formula; symmetry; case; method; remark; result
TiWPtAl3; Amm2; -; PBEsol; -; K0 171 GPa
MnFeInGa; Pmmm; -; SevenNet-l3i5 (machine-learned potential); -; volume 15.2 Å^3/atom
HfSn2GeO8; Cmmm; -; PBEsol; -; electron band mass 0.27 mₑ
Al5As2Sb3; Imm2; -; PET-OMAD-S (machine-learned potential); -; ΔEf -0.23 eV atom⁻¹
Ti5Si; R32; -; PBEsol; -; lowest q = 0 optical phonon frequency ν_opt (minus sign if imaginary) 143.3 1/cm
Nd2Ru2GeSi; P4mm; under 4 GPa; CHGNet 0.3.0 (machine-learned potential); -; lowest q = 0 optical phonon frequency ν_opt (minus sign if imaginary) 48.88 1/cm
Zr2TiAu; P4/mmm; -; HSE06; -; lowest q = 0 optical phonon frequency ν_opt (minus sign if imaginary) 90.62 1/cm
GeSi3; P-4m2; +0.75% biaxial strain in the (001) plane; optPBE-vdW; -; "strain-induced change in total energy 1.104 meV/atom; mean in-plane normal stress in the tension-positive convention 1.131 GPa"
ZnLa2N2; I4/mmm; -; PBEsol; -; K0 108 GPa
BeCdO2; I-42d; at 6 GPa; r²SCAN; without LO-TO splitting; highest phonon wavenumber at q = 0 (without LO–TO splitting) 728 1/cm
BaFe2PAs; I4mm; uniaxially strained by +1.5% along [100], zero transverse strain; PBEsol; -; "density of states within about 0.2 eV of the Fermi energy 0.566 states/eV per atom; strain-induced change in total energy 2.287 meV/atom; uniaxial stress σ (positive in tension) 2.725 GPa"
BaAg3Ga; I4mm; -; PBEsol+SOC; -; calculated Eg 0.00 eV